DFT results

Crystal & Symmetry & Method & Result \\
\hline
Co8NiFeMn10 & I4/mmm, No. 139 & PET-OMat-S (machine-learned potential) & shear modulus (Hill average) 89.44 GPa; Young's modulus (Hill average) 226.5 GPa; highest zone-centre vibration of the computed cell 292.4 cm⁻¹; energy of mixing from Mn5FeCo4 and Mn5NiCo4 in the P4/mmm structure 3.177 meV/atom; Poisson's ratio (Hill average) 0.267; longitudinal speed of sound in a polycrystal 5.895 km/s \\
H4AlInCl10 & P1, No. 1 & MACE-MPA-0+D3(BJ) (machine-learned potential) & shear modulus (Hill average) 4.02 GPa; Young's modulus (Hill average) 9.99 GPa; highest zone-centre vibration of the computed cell 2553 cm⁻¹; energy of mixing from H2AlCl5 and H2InCl5 in the P1 structure -0.782 meV/atom; Poisson's ratio (Hill average) 0.242 \\